formula, symmetry, case, theory, remark, result
zinc hexafluorostannate, "Pm, no. 6", -4.5% biaxial strain parallel to (100), r²SCAN+rVV10, -, strain energy 20.34 meV atom⁻¹; direction-averaged in-plane stress σ_ip (positive for tension) -4.824 GPa
Ba2ZrTiO6, "P4/mmm, no. 123", uniaxially strained by -1% along [110], MACE-MPA-0 (machine-learned potential), -, strain energy 1.054 meV atom⁻¹; σ_uniaxial (tensile > 0) -2.364 GPa
antimony telluride, "R-3m, no. 166", +1% biaxial strain parallel to (0001), PBE+D3(BJ), -, strain energy 1.336 meV atom⁻¹; direction-averaged in-plane stress σ_ip (positive for tension) 0.685 GPa
hafnium disulfide, -, "two-dimensional structure, +1.5% in-plane biaxial strain", DFT (PBEsol), -, "strain energy 5.251 meV atom⁻¹; average in-plane stress σ_2D (+ tensile, − compressive) 1.444 N/m"
Co5Pd3, "C2/m, no. 12", uniaxially strained by -1.5% along [010], PET-OMat-S (machine-learned potential), -, strain energy 2.146 meV atom⁻¹; σ_uniaxial (tensile > 0) -3.728 GPa
CuGaW2O8, "P2, no. 3", -0.75% biaxial strain parallel to (100), CHGNet 0.3.0 (machine-learned potential), -, strain energy 0.701 meV atom⁻¹; direction-averaged in-plane stress σ_ip (positive for tension) -1.343 GPa
ordered Zr0.25Ti0.75O2, "P2, no. 3", uniaxially strained by -1.6% along [001], r2SCAN meta-GGA, -, strain energy 2.200 meV atom⁻¹; σ_uniaxial (tensile > 0) -4.062 GPa
ScTaPd6, P4/mmm, -3% uniaxial strain along [110], DFT (PBEsol), -, strain energy 12.98 meV atom⁻¹; σ_uniaxial (tensile > 0) -9.668 GPa
indium monotelluride, "I4/mcm, no. 140", +1% biaxial strain parallel to (001), SevenNet-l3i5 (machine-learned potential), -, strain energy 0.567 meV atom⁻¹; direction-averaged in-plane stress σ_ip (positive for tension) 0.263 GPa
KLaZr2O6, "Pmma, no. 51", "+1.5% biaxial strain in (001), no Poisson relaxation", CHGNet 0.3.0 (machine-learned potential), -, strain energy 5.804 meV atom⁻¹; direction-averaged in-plane stress σ_ip (positive for tension) 4.196 GPa
ideal beta-cristobalite GeO2, Fd-3m, +2% biaxial strain in the (110) plane, DFT (PBEsol), doubtful, strain energy 8.870 meV atom⁻¹
Ti2TaNb3N6, "Cm, no. 8", +1.2% biaxial strain parallel to (100), DFT (PBE), -, strain energy 6.255 meV atom⁻¹; direction-averaged in-plane stress σ_ip (positive for tension) 7.803 GPa
In2TeS, Ima2, +1% uniaxial strain along [100], DFT (PBEsol), -, strain energy 0.494 meV atom⁻¹; σ_uniaxial (tensile > 0) 0.591 GPa
Pd2Ni6Ge7Si, "Pm, no. 6", -1% biaxial strain parallel to (001), SevenNet-0 (machine-learned potential), -, strain energy 1.020 meV atom⁻¹; direction-averaged in-plane stress σ_ip (positive for tension) -1.142 GPa
chalcostibite-type copper antimony diselenide, -, -3% biaxial strain parallel to (010), DFT (PBE), -, strain energy 10.59 meV atom⁻¹; direction-averaged in-plane stress σ_ip (positive for tension) -2.331 GPa
ordered NiGe0.5Si0.5, "P21, no. 4", -0.5% biaxial strain parallel to (001), PET-MAD-S 1.6 (machine-learned potential), doubtful: it relaxed to a cell whose proportions differ from the given one's by over 8%, strain energy 0.263 meV atom⁻¹; direction-averaged in-plane stress σ_ip (positive for tension) -0.620 GPa
ordered Sn0.25Ge0.5Si0.25, "Cm, no. 8", uniaxially strained by -3% along [100], DFT (PBE), -, strain energy 7.750 meV atom⁻¹; σ_uniaxial (tensile > 0) -3.221 GPa
Zr3HfO8, P-4m2, +2.25% biaxial strain in the (001) plane, MACE-MPA-0 (machine-learned potential), -, strain energy 18.49 meV atom⁻¹; direction-averaged in-plane stress σ_ip (positive for tension) 11.01 GPa
rutile SnO2, P42/mnm, -2% uniaxial strain along [001], rigid-ion Morse (force field), -, strain energy 5.448 meV atom⁻¹; σ_uniaxial (tensile > 0) -7.326 GPa
ScGaAl2N4, "Cm, no. 8", "+2.4% biaxial strain in (010), no Poisson relaxation", DFT (PBE), -, strain energy 15.91 meV atom⁻¹; direction-averaged in-plane stress σ_ip (positive for tension) 8.702 GPa
ScSi2TaO8, "I-4m2, no. 119", +1.5% biaxial strain parallel to (110), MACE-MPA-0 (machine-learned potential), -, strain energy 4.964 meV atom⁻¹; direction-averaged in-plane stress σ_ip (positive for tension) 4.856 GPa
CuSn4AuBi4, "C2, no. 5", +1.6% biaxial strain parallel to (001), SevenNet-0 (machine-learned potential), -, strain energy 2.135 meV atom⁻¹; direction-averaged in-plane stress σ_ip (positive for tension) 0.749 GPa
ordered Mg0.5Zn0.5O, "P4/mmm, no. 123", -3% biaxial strain parallel to (001), vdW-DF-cx, -, strain energy 18.70 meV atom⁻¹; direction-averaged in-plane stress σ_ip (positive for tension) -10.97 GPa
Ruddlesden–Popper bilayer strontium ruthenate, "I4/mmm, no. 139", uniaxially strained by -2.4% along [001], MACE-MPA-0 (machine-learned potential), -, strain energy 3.212 meV atom⁻¹; σ_uniaxial (tensile > 0) -3.204 GPa